{"compound": "amorphous In-Ga-Zn-O (In:Ga:Zn = 1:2:1)", "system": "In atom (with a share of the trapped electrons; neighbours O at 2.16, 2.28 and 2.52 Å; nearest metal Ga at 3.02 Å; 2.48 Å from the defect) at interstitial H (charge -1; as a hydroxyl; nearest metals In at 2.5 Å, Zn at 2.6 Å, In at 2.7 Å, In at 2.7 Å and Zn at 2.8 Å)", "method": "LAK ΔSCF on r2SCAN geometries", "remark": "not checked against measurements; a learned potential made the glass; it may ionize in a larger cell; metals trap two of the electrons, and in HSE06 such forms are almost never as stable as charge +1; includes a lasting rearrangement of the glass; without the cell's charged background, about 0.2 eV higher per unit of positive charge", "core-electron binding energy shift ΔCEBE of In 3d from the In mean in the defect-free film [eV]": -0.52}
{"compound": "wurtzite AlN", "space_group": "P63mc", "system": "Si on Al's site next to interstitial N, charge 0, Cs symmetry, local vibrational mode: the 2nd highest of 2", "method": "r²SCAN", "remark": "may lie within the host's longitudinal optical band", "squared amplitude of the normalized mass-weighted eigenvector on one N atom at a distance of 1.48 Å from the defect N": 0.32, "KE(defect N)/KE(mode)": 0.23, "KE(defect Si)/KE(mode)": 0.15, "vibration angle of the defect's N atom with respect to the c-axis [degrees]": 39}
{"compound": "RuSi", "space_group": "Pm-3m", "system": "Cd migration by the vacancy mechanism, on Ru's site, paired with a vacancy of Ru", "method": "r²SCAN", "remark": "this method missed its lab check; may not be converged with the cell's size", "activation energy of diffusion at a fixed vacancy concentration [eV]": 3.27}
{"compound": "unsaturated bond on a Ga atom bonded to three N atoms, close to the interface of SiO2 on the polar faces of Al0.25Ga0.75N", "system": "0.6 Å into the Al0.25Ga0.75N from interface 1, the metal face, (0001), of Al0.25Ga0.75N against SiO2, total charge 0, reaction: among the atoms of Ga-Cl + H2O, a step that breaks Al-Cl and forms Al-O", "method": "r2SCAN+rVV10", "remark": "one path at one site in one model; a more direct path may be much lower; may include a change elsewhere in the stack; the reactants have a lower arrangement; not checked against measurements", "activation barrier in the forward direction [eV]": 0.39}
{"compound": "diffusion of the pair of substitutional Cl and a vacancy on Ti sites along the (011) twin boundary in C54 TiSi2", "system": "a < b < c", "method": "RPBE", "remark": "not checked against measurements; the defect's lowest form includes an antisite, and might come apart", "[01-1] migration barrier [eV]": 2.91}
{"compound": "t-Hf0.25Zr0.75O2:Ba (P42/nmc) with 3.12% Ba on the cation sublattice and 1.56% charge-compensating V_O on the O sublattice", "system": "fully relaxed, single Zr24Hf7BaO63 SQS", "method": "DFT-LDA", "remark": "not checked against measurements; the tetragonal cell is distorted, and is tetragonal only on average", "direction-averaged optical permittivity": 5.46}
{"compound": "low-cristobalite SiO2(101) carrying 4.9 single silanol (≡Si–OH) sites per nm²", "system": "etch step (*O)2(*S)SiF + HF(g) + NH3(g) → (*O)2SiF2 + *SH + NH3(g) (HF breaking the Si-S back bond, with NH3 as the proton's relay; S in place of one of the site's O neighbours), supercell cross-section 1.63 nm²", "method": "HSE06-D3(BJ)//r2SCAN+rVV10 with a ωB97M-V cluster correction", "remark": "not checked against measurements; a proton is already shared or passed in the adsorbed state", "co-adsorption energy of the two reactant molecules (negative if bound) [eV]": -1.56}
{"compound": "AlF on the (100) surface of rhodium", "method": "r2SCAN+rVV10//rev-vdW-DF2", "remark": "the same calculation in rev-vdW-DF2 missed its lab check", "adsorption energy E_ads (negative = bound) [eV]": -4.21, "ΔE_f (vs. Al(s), HF(g), H2(g)) [eV]": -3.75}
{"compound": "GaAs", "system": "point defect Pt_{Ga}, charge 0, spin 3/2, about Td symmetry, nucleus: Ga with 4 As at 2.45 to 2.46 Å, 8.01 Å from the atom with the most spin, mean of 12 alike", "method": "HSE", "remark": "the ground state is unsure; the isotropic part lacks core polarization", "isotropic hyperfine parameter a(⁶⁹Ga) [MHz]": 5.27, "⁶⁹Ga anisotropic hyperfine parameter b (A∥ = a + 2b) [MHz]": 0.61}
{"compound": "oxygen interstitial close to the amorphous La2O3/amorphous SiO2 interface", "system": "host: amorphous La2O3, depth from interface 1: 4.4 Å, coordination at charge +2: 2 La + 1 Si, at charge -2: 2 La + 1 Si", "method": "HISS", "remark": "one site in one model; a metastable level in HSE06; includes a wider rearrangement of the stack; the defect moves or rebonds away from this site; the same calculation in HSE06 missed its lab check", "thermodynamic charge-state transition energy (0/-1) measured from the valence band top of amorphous La2O3 [eV]": 3.01}
{"compound": "adsorbed AlH2(CH2CHCH2) on Al-terminated NiAl(100)", "method": "detailed balance with unit sticking on RPBE//rev-vdW-DF2", "remark": "the same calculation in rev-vdW-DF2 missed its lab check on binding energies; some starts fell apart, so it may be short-lived", "log10 of the thermal desorption rate constant k_des in s⁻¹ at 200 °C": -5.3, "log10 of the thermal desorption rate constant k_des in s⁻¹ at 300 °C": -1.0, "log10 of the thermal desorption rate constant k_des in s⁻¹ at 400 °C": 1.9}
{"compound": "W2N", "space_group": "I4_1/amd", "system": "freestanding (100) thin film (t = 0.64 nm), 3 atomic layers thick, [001] transport direction, T = 300 K", "method": "PBEsol on rescaled r2SCAN geometries", "remark": "not checked against measurements", "Sharvin conductance per unit width with E_F shifted by -0.2 eV [G₀/nm]": 3.95, "Sharvin conductance per unit width with E_F shifted by -0.1 eV [G₀/nm]": 4.57, "Sharvin conductance per unit width with E_F shifted by +0.1 eV [G₀/nm]": 4.22, "Sharvin conductance per unit width with E_F shifted by +0.2 eV [G₀/nm]": 5.24}
{"compound": "MgO", "system": "vanadium dopant on a Mg site, defect conc. 1E20/cm3, q = +1, 2 unpaired e⁻, excl. free-carrier scattering", "method": "r2SCAN + T-matrix and Boltzmann transport", "remark": "this method missed its lab check on dopants that give free carriers; leaves out scattering by the defect's spin or reorientation", "mean phonon-defect scattering rate τ⁻¹ at 2 THz from the mass perturbation V_M alone [ns⁻¹]": 0.12, "mean phonon-defect scattering rate τ⁻¹ at 3 THz from the mass perturbation V_M alone [ns⁻¹]": 0.80, "mean phonon-defect scattering rate τ⁻¹ at 4 THz from the mass perturbation V_M alone [ns⁻¹]": 3.8, "mean phonon-defect scattering rate τ⁻¹ at 6 THz from the mass perturbation V_M alone [ns⁻¹]": 77, "mean phonon-defect scattering rate τ⁻¹ at 8 THz from the mass perturbation V_M alone [ns⁻¹]": 47, "mean phonon-defect scattering rate τ⁻¹ at 12 THz from the mass perturbation V_M alone [ns⁻¹]": 16}
{"compound": "initially bare α-Al2O3(0001), then modified (O replaced by 2 F: 10.2 per nm²)", "system": "recoil ejection of AlF from the surface, kick along the outward normal to the group AlF as a whole with ligands that it shared with its neighbours, which has 1 Al-O, 3 Al-F and 1 F-Al bonds to the surface and whose Al lies 2.74 Å below the highest atom, 1.37 nm² cell at 0 K, one trajectory after a recoil of 19.17 eV, the departing fragment being the kicked atoms with any ligands that hung on them, less any that have broken away", "method": "r2SCAN molecular dynamics", "rise of the leaving fragment at t = 72.32 fs [Å]": 3.51, "rise of the leaving fragment at t = 113.93 fs [Å]": 4.04, "rise of the leaving fragment at t = 163.69 fs [Å]": 4.52, "rise of the leaving fragment at t = 218.76 fs [Å]": 5.01, "rise of the leaving fragment at t = 293.63 fs [Å]": 5.50}
{"compound": "Al3Hf", "space_group": "I4/mmm", "system": "free-standing 0.81 nm diameter [100] nanowire, D022 structure, 12 atoms per repeat, as Al9Hf3", "method": "PBEsol on rescaled r2SCAN geometries", "remark": "functionals differ widely on its moments", "g(E_F), electronic density of states per atom at the Fermi level [states/(eV atom)]": 0.696}
{"compound": "amorphous Al2O3/bixbyite In2O3(001) interface with one nearby O atom replaced by C", "system": "0.4 angstroms inside the Al2O3 (amorphous) from interface 1", "method": "r²SCAN", "remark": "one site in one model; the defect moves or rebonds away from this site; includes a wider rearrangement of the stack; the same calculation in HSE06 missed its lab check", "E_V-referenced ε(+6/+4) of bixbyite In2O3 [eV]": 0.79}
{"compound": "TaN", "space_group": "P-62m", "system": "vacancy-assisted Mg migration, substituting for Ta, as a complex with a vacant Ta site", "method": "PBEsol on r2SCAN geometries", "remark": "not checked against measurements; may not be converged with the cell's size", "solute–vacancy binding energy (positive = attractive) [eV]": -0.44}
{"compound": "monoclinic HfO2", "space_group": "P21/c", "system": "F on O's site next to S on O's site, charge 0, spin 1/2, on the O site with 3 Hf at a mean 2.08 Å and the O site with 3 Hf at a mean 2.08 Å, about C1 symmetry", "method": "PBEsol on HSE06 geometries", "remark": "this charge is never the stable one", "total spin population on the F atoms [electrons]": 0.04, "total spin population on the Hf atoms [electrons]": 0.64, "total spin population on the O atoms [electrons]": 0.30, "total spin population on the S atoms [electrons]": 0.02}
{"compound": "amorphous In-Zn mixed oxide with a molar In-to-Zn ratio of 1:1", "system": "In atom (bonded to 5 O at 2.06 to 2.17 Å), quenched structure 7, no defects", "method": "r²SCAN", "remark": "such values missed their lab check, which had only other elements; a learned potential made the glass", "¹¹⁵In NQCC (C_Q) [MHz]": -230, "EFG asymmetry parameter η": 0.71}
{"compound": "diamond (C)", "system": "point defect Ni_{i}, charge state +1, 1 unpaired electron", "method": "r²SCAN", "remark": "rough, as its electronic state depends on the k-points; rough, as an atom is too loosely held to be harmonic", "spring constant for stretching between nickel and the closest carbon atom [eV/Å²]": 34.3, "k_stretch(Ni–C) for the 2nd–3rd closest C atoms to Ni [eV/Å²]": 23.3, "Ni–C stretching force constant for the 4th to 5th nearest C atoms [eV/Å²]": 18.8, "Ni–C stretching force constant for the 6th to 7th nearest C atoms [eV/Å²]": 11.8, "Ni–C stretching force constant for the 8th to 9th nearest C atoms [eV/Å²]": 7.6}
{"compound": "the reaction Ti(N(CH3)2)3Cp(g) + 8 Al(CH3)2Cl(g) + 9/2 H2(g) → Al3Ti(s) + AlCp(g) + 4 Al(CH3)Cl2(g) + 3 HCN(g) + 15 CH4(g)", "method": "RPBE//rev-vdW-DF2", "remark": "this method missed its lab check, putting depositions too far uphill", "electronic reaction energy ΔE_r [eV]": -4.25, "reaction free energy at 200 °C with each gas at 1 bar [eV]": -9.07, "reaction free energy at 300 °C with each gas at 1 bar [eV]": -10.10, "reaction free energy at 400 °C with each gas at 1 bar [eV]": -11.10}
{"compound": "polar orthorhombic (Pca21) HfO2 with Y on 6.25% of the cation sites and Nb on 6.25% of the cation sites", "system": "clamped to the polar phase's (001) plane at -2% biaxial strain, in its own lowest orientation, one quasi-random Hf28Y2Nb2O64 cell", "method": "GGA-PBEsol", "remark": "not checked against measurements", "min(a_pc, b_pc, c_pc) [Å]": 4.929, "second-longest pseudocubic lattice parameter [Å]": 5.131, "length of the longest pseudocubic cell edge [Å]": 5.254}
{"compound": "calcium-doped wurtzite Zn0.67Mg0.33O (16.7% of cation sites)", "system": "fully relaxed, single Zn24Mg16Ca8O48 SQS", "method": "GGA-PBEsol", "remark": "not checked against measurements", "lattice parameter a [Å]": 3.344, "cell parameter c [Å]": 5.176}
{"compound": "tetragonal (P42/nmc) ZrO2 with Mg on 3.12% of the cation sites and Mo on 3.12% of the cation sites", "system": "stress-free, one quasi-random Zr30MgMoO64 cell", "method": "HSE06 on r2SCAN+rVV10 geometries", "remark": "not checked against measurements", "computed energy gap (counting any defect levels) [eV]": 3.63}